crystal, system, functional, remark, result
wet-chemical oxidation of SiGe by aqueous peracetic acid as modeled at the Ge-H bond of the GeH(SiH3)2-H cluster, "one-step oxidation, [etchant] = 1 M, 3 extra explicit H2O", ωB97M-V/SMD//B3LYP-D4, this method missed its lab check, complexation free energy at 25 °C (reactant complex minus separated reactants) 24.0 kJ/mol; free energy of the product complex with respect to the isolated reactants at 25 °C -332.6 kJ/mol
aqueous-phase hydrolysis of the W-O linkage by water in the WO2(OH)-OWO2OH cluster representing WO3, "hydrolysis in pure H₂O, 3 explicit waters in addition to the reactants", r2SCAN-D4/SMD//B3LYP-D4, "this method missed its lab check; includes the metal's uptake of water; the metal may hold too few waters; forms with a further bridge, which can be much lower, were left out", "complexation free energy at 25 °C (reactant complex minus separated reactants) -43.0 kJ/mol; transition-state Gibbs energy with respect to the separated reactants (W–O scission, 25 °C) -5.2 kJ/mol; free energy of the product complex with respect to the isolated reactants at 25 °C -15.2 kJ/mol"
"aqueous SiH2(OH)-Ge(GeH3)3 + F⁻ reaction (Si–Ge cleavage, SiGe cluster model)", "plus 3 explicit H2O, etchant conc. 1 M, proceeding associatively", LC-ωPBE-D3(BJ)/SMD//B3LYP-D4, this method missed its lab check, "complexation free energy at 25 °C (reactant complex minus separated reactants) 26.6 kJ/mol; first transition-state free energy referenced to the reactants at infinite separation (silicon–fluorine bond formation, 25 °C) 57.5 kJ/mol; Gibbs free energy at 25 °C of adduct intermediate Int1 referenced to the infinitely separated reactants 38.4 kJ/mol; ΔG‡(TS2) with respect to the separated reactants for Si–Ge bond scission at 25 °C 48.5 kJ/mol; Gibbs energy of the 2nd intermediate with respect to the infinitely separated reactants at 25 °C (bond ruptured, new group attached to the centre) 39.5 kJ/mol; Gibbs free energy change at 25 °C from the isolated reactants to the third transition state (transfer of hydrogen) 44.5 kJ/mol"
the aqueous cleavage of the Ge-H bond of GeH2(GeH3)-H (a cluster model of germanium) by HF2⁻, "3 further explicit waters, etchant at 1 mol/L, direct path with no adduct", r2SCAN-D4/SMD//B3LYP-D4, this method missed its lab check, "complexation free energy at 25 °C (reactant complex minus separated reactants) 29.3 kJ/mol; ΔG‡ vs. separated reactants (Ge–F formation, Ge–H cleavage, H transfer, 25 °C) 119.8 kJ/mol; free energy of the product complex with respect to the isolated reactants at 25 °C 19.6 kJ/mol"
aqueous cleavage of the Si-O bond of Si(OH)3-OH by HF with H3PO4, "explicit solvation by 3 extra waters, 1 molar etchant in preassociated form, associative channel", r2SCAN-D4/SMD//B3LYP-D4, this method missed its lab check, "complexation free energy at 25 °C (reactant complex minus separated reactants) 11.6 kJ/mol; ΔG at 25 °C from the separated reactants to the first transition state (Si–F bond formation with hydrogen transfer) 48.5 kJ/mol; Gibbs free energy at 25 °C of adduct intermediate Int1 referenced to the infinitely separated reactants 22.1 kJ/mol; G_rel of intermediate 2 (adduct, 25 °C, reference: reactants at infinite separation) 14.8 kJ/mol; free energy at 25 °C of the third activated complex (cleavage of the Si-O bond) with the separated reactants taken as zero 22.7 kJ/mol; free energy of the product complex with respect to the isolated reactants at 25 °C -9.8 kJ/mol"
"Si-O bond breaking by H2O, with assistance from H2SO4, in the water-solvated Si(OH)F2-OSiH3 cluster model of SiO2", "explicit solvation by 3 extra waters, 1 molar etchant in preassociated form, associative channel", PBE0-D3(BJ)/SMD//B3LYP-D4, this method missed its lab check, "complexation free energy at 25 °C (reactant complex minus separated reactants) 12.6 kJ/mol; first transition-state free energy referenced to the reactants at infinite separation (silicon–oxygen bond formation, 25 °C) 56.3 kJ/mol; Gibbs free energy at 25 °C of adduct intermediate Int1 referenced to the infinitely separated reactants 33.2 kJ/mol; TS2 free energy vs. free reactants (2 H transfers, 25 °C) 47.3 kJ/mol; G_rel of intermediate 2 (adduct, 25 °C, reference: reactants at infinite separation) 44.2 kJ/mol; free energy at 25 °C of the third activated complex (cleavage of the Si-O bond) with the separated reactants taken as zero 47.6 kJ/mol"
aqueous-phase hydrolysis of the Si-N linkage by water in the Si(CH2SiH3)(OH)2-NHSiH3 cluster representing SiCN, "pure water, 3 explicit water molecules added, direct reaction, no adduct formed", r2SCAN-D4/SMD//B3LYP-D4, this method missed its lab check, "complexation free energy at 25 °C (reactant complex minus separated reactants) 6.9 kJ/mol; G_rel of the TS (Si–O formation + Si–N scission + 3 H transfers, 25 °C, zero at isolated reactants) 85.9 kJ/mol; free energy of the product complex with respect to the isolated reactants at 25 °C -27.6 kJ/mol"
aqueous oxidation of the Ge-Ge bond of GeH2(GeH3)-GeH3 (a cluster model of germanium) by H2O2 with F⁻, "3 extra explicit H2O, preassociated etchant at 1 mol/L, concerted oxidation", PBE0-D3(BJ)/SMD//B3LYP-D4, this method missed its lab check, "complexation free energy at 25 °C (reactant complex minus separated reactants) 20.3 kJ/mol; Gibbs energy of the transition state relative to the separated reactants (2 Ge-O bonds form, Ge-Ge breaks, O-O breaks and 2 H transfers, 25 °C) 148.9 kJ/mol; free energy of the product complex with respect to the isolated reactants at 25 °C -302.9 kJ/mol"